Calculated properties

Task: estimate the DFT (r2SCAN) result for an O atom (bonded to 3 In and 1 Ga; 3.79 Å from the defect) at interstitial H (charge -1; as a hydroxyl; nearest metals Ga at 2.3 Å, In at 2.8 Å, In at 2.9 Å, In at 3.2 Å and In at 3.3 Å) in InGaZnO4 with an amorphous structure (remark: not checked against measurements; a learned potential made the glass; it may ionize in a larger cell; metals trap two of the electrons, and in HSE06 such forms are almost never as stable as charge +1; without the cell's charged background, about 0.2 eV higher per unit of positive charge; with the core hole its sign may differ).
Answer: O 1s XPS binding energy shift (initial-state approximation) referenced to the mean of all O sites in the defect-free film 0.12 eV and initial-state oxygen 1s core-electron binding energy minus that of the same atom without the defect 0.06 eV